Task: estimate the r²SCAN result for NaAuTe4 in #13 (remark: doubtful: it includes the strain energy of another functional's geometry).
Answer: ΔEf -0.3 eV per atom

Task: estimate the PBEsol result for Pb2Hg3SeTe4 in Imm2.
Answer: ΔEf -0.1 eV per atom

As measured, SiC (F-43m) has a formation enthalpy of -65.3 kJ/mol (cubic, beta, 298.15 K).
Task: estimate the PBE+D4 result for β-SiC.
Answer: ΔEf -0.3 eV per atom

Task: estimate the PBEsol result for WSiC2 in #156.
Answer: ΔEf 0.2 eV per atom